First-principles data

LDA run on Sb2Se3, Te substituting for Se (site 1 of 2) in a sheet, 1 in 18 (remark: doubtful: the result may have an error that comes from the set-up or the analysis) finished: electron affinity (EA) = 4.1 eV
LDA run on Zr3MoSi2 (Pmc21), Mn substituting for Mo, 1 in 4 (remark: doubtful: it includes the strain energy of another functional's geometry) finished: substitution energy = 1.2 eV
HISS run on monoclinic MnPt6Ni5 (P2/m, #10), (001) face, 12.9 Å thick film (remark: doubtful: it includes the strain energy of another functional's geometry) finished: surface formation energy = 1.4 J/m2
TASK run on Ga8Te3Se4S (P1), Bi substituting for Se (site 3 of 4), 1 in 8 (remark: doubtful: the moment doesn't fit the electron count, so bands are partly filled on this k-mesh) finished: theoretical maximum bandgap in the neighbourhood of the Fermi energy = 0.673 eV, theoretical energy of the lowest unoccupied state relative to the highest occupied state = 0.000 eV